Simulation summary

Formula  Space group  Theory  Remark  Result
Ti3VRu8Ni4  I4/mmm  PET-OMat-S (machine-learned potential)  -  VRH shear modulus G 97.22 GPa; modulus of elasticity (Hill average) 254.8 GPa; maximum zone-centre vibrational frequency of the computational cell 256.7 cm^-1; mixing enthalpy with respect to P4/mmm VRu₂Ni and P4/mmm TiRu₂Ni -1.807 meV/atom; ν_VRH 0.311; vL (polycrystal) 6.042 km/s
Ag1 Cl5 K4  I4  r2SCAN+D4  doubtful  hole effective mass mh* harmonically averaged over directions 2.231 m_0
9R perovskite barium metasilicate  -  SCAN+rVV10  -  atomic volume 12 Å^3/atom
Ir1 Ni2 Pt7  Cm  SevenNet-l3i5 (machine-learned potential)  -  B0 160 GPa